{"formula": "Co(CO)2* → Co(CO)* + CO* on CO-precovered (6.6 nm⁻²) Al/Co-terminated CoAl(110)", "case": "periodic surface cell of 0.91 square nanometres", "xc": "harmonic transition-state theory on optB88-vdW//rev-vdW-DF2", "remark": "the same calculation in rev-vdW-DF2 missed its lab check on clean surfaces' barriers; the program warned about an electronic state; the layer rearranges into a higher form than its reference, and a lower one may exist", "log10 of the forward rate coefficient in s⁻¹ at 200 °C": 4.9, "log10 of the forward rate coefficient in s⁻¹ at 300 °C": 6.4, "log10 of the forward rate coefficient in s⁻¹ at 400 °C": 7.4}
{"formula": "intermediate in the gas-phase ligand-exchange reaction Hf(CH3)2Cl2 + Al(CH3)3 → Hf(CH3)3Cl + Al(CH3)2Cl", "case": "multiplicity 1, old and new bonds coexisting, off-pathway", "xc": "r²SCAN-D4//ωB97X-D3(BJ)", "remark": "not checked against measurements", "ΔH(298 K) relative to separated reactants [kJ/mol]": -52.0}
{"formula": "amorphous phase of In-Ga-Zn-O with 5:1:3 cation stoichiometry", "case": "O atom (bonded to 2 In and 2 Zn; 3.43 Å from the defect) at interstitial H (charge -1; as a hydroxyl; nearest metals Zn at 2.5 Å, Zn at 2.8 Å, In at 2.8 Å, In at 2.8 Å and Zn at 2.8 Å)", "xc": "HSE06 on r²SCAN geometries", "remark": "such values missed their lab check; a learned potential made the glass; it may ionize in a larger cell; metals trap two of the electrons, and in HSE06 such forms are almost never as stable as charge +1; includes a lasting rearrangement of the glass; the sign means little, as η is near 1", "¹⁷O NMR quadrupolar coupling parameter C_Q [MHz]": 2.50}
{"formula": "N_O with added H near the a-Al2O3/a-InGa3Zn2O8 interface", "case": "within non-crystalline InGa3Zn2O8, 6.3 Å from interface no. 1", "xc": "DFT-HSE06", "remark": "one site in one model; shallow levels aren't counted; the passivant doesn't stay bonded at the defect; includes a wider rearrangement of the stack; a more oxidized form may be more stable", "stable charge state at the a-InGa3Zn2O8 VBM [e]": 6, "equilibrium defect charge in the n-type limit, E_F = E_C of amorphous InGa3Zn2O8 [e]": 0.00}
{"formula": "Cu2O(111) (clean surface)", "case": "C atom (in C4H10Ga; bonded to 3 H and C; one of 2 alike) of reacted GaEt3 (split into C4H10Ga (on O) and C2H5CuO (with CuO from the slab, with no bond to the surface)), surface concentration Γ = 0.81 nm⁻²", "xc": "r²SCAN ΔSCF on r²SCAN+rVV10 geometries", "remark": "not checked against measurements; another termination may be more stable; the surface is metastable, as it has a lower form; includes a rearrangement of the slab; other products may be lower", "C 1s core-level shift (CLS) referenced to the C atom with 3 H and one C as neighbors in an isolated GaEt3 molecule [eV]": -0.79, "initial-state part of the C 1s shift (relative to C bonded to 3 H and C in gaseous GaEt3) [eV]": 0.85, "screening contribution to the C 1s CLS vs. C bonded to 3 H and C in gas-phase triethylgallium [eV]": -1.64}
{"formula": "RuTi", "sg": "No. 221", "case": "vacancy-mediated La diffusion, from substitutional La on the Ru sublattice plus an Ru vacancy, the most stable pair having La on an Ti site", "xc": "PBEsol on r²SCAN geometries", "remark": "the same calculation in r2SCAN missed its lab check; a structure wasn't relaxed in its final electronic state; may not be converged with the cell's size; an upper bound", "activation energy for diffusion with a frozen-in vacancy concentration [eV]": 3.30}
{"formula": "F on O's site in amorphous Ga-Zn oxide (Ga:Zn = 1:1)", "case": "at an O site originally bonded to Ga at 1.83 Å, Ga at 1.84 Å, Zn at 1.98 Å", "xc": "HSE06 (relaxed in HSE06)", "remark": "a learned potential made the glass; not checked against measurements; one site in one model; includes a lasting rearrangement of the glass", "Fermi level, counted upwards from the conduction band minimum, at which the ion takes two electrons and parts into a neutral O vacancy and a distant ion (charge +1) [eV]": -0.08}
{"formula": "ordered Ga0.5Al0.5Sb", "sg": "No. 115", "case": "Ga-site Re (Re_Ga), ordered structure, atoms exchanged with the bulk elements", "xc": "r²SCAN+rVV10 with HSE06 band edges", "remark": "not checked against measurements", "formation energy with the Fermi level at midgap [eV]": 3.71, "thermodynamically stable charge state at E_F = E_VBM + E_g/2 [e]": 0.00}
{"formula": "polar Pca2₁ Hf0.5Zr0.5O2 containing Ag on 6.25% of cation sites together with compensating O-site vacancies on 4.69% of O sites", "case": "fully relaxed (zero stress), one Hf15Zr15Ag2O61 SQS realization, single ferroelectric domain, Voigt axes 1 ∥ long lattice vector and 3 ∥ P counted from fluorite", "xc": "DFT (LDA)", "remark": "not checked against measurements", "elastic tensor component C11 [GPa]": 319, "elastic tensor component C22 [GPa]": 363, "elastic tensor component C33 [GPa]": 374, "elastic tensor component C23 [GPa]": 128, "elastic tensor component C13 [GPa]": 119, "elastic tensor component C12 [GPa]": 140}
{"formula": "gold", "sg": "No. 225", "case": "Pd_Au at the 60° 1/2⟨110⟩ dislocation, dislocation with b = 1/2⟨110⟩ lying along ⟨110⟩ in the (111) slip plane, defect–image distance 8.7 Å along the line", "xc": "DFT-PBEsol", "nearest-neighbor distance of Pd at the dislocation core [Å]": 2.79, "net charge of Pd at the dislocation core from Löwdin population analysis [e]": -0.07, "distance of the lowest-energy site from the dislocation core centre [Å]": 5.5, "excess Voronoi volume of the lowest-energy site, evaluated in the undecorated dislocation core [%]": -0.7}
{"formula": "α-quartz SiO2", "sg": "P3221", "case": "Al on Si's site next to Zr on Si's site, in its lowest form at each charge", "xc": "DFT-HSE06", "remark": "the supercell may bias an open shell's anisotropy; not checked against measurements", "slope of the defect formation energy versus biaxial strain in the (001) plane (tensile positive) for charge state 0 [meV/%]": -115, "strain derivative of the defect formation energy for uniaxial stress along [100] (tensile strain positive), charge state 0, minimum over defect orientations [meV/%]": -86, "strain derivative of the defect formation energy for uniaxial stress along [100] (tensile strain positive), charge state 0, maximum over defect orientations [meV/%]": -13}
{"formula": "H_i defect in amorphous In-Si-Zn oxide, cation ratio In:Si:Zn = 3:1:2", "xc": "HISS", "remark": "a learned potential made the glass; not checked against measurements", "standard deviation across defect sites of the +1/-1 thermodynamic transition level (non-hydride configurations excluded at charge -1) [eV]": 0.32}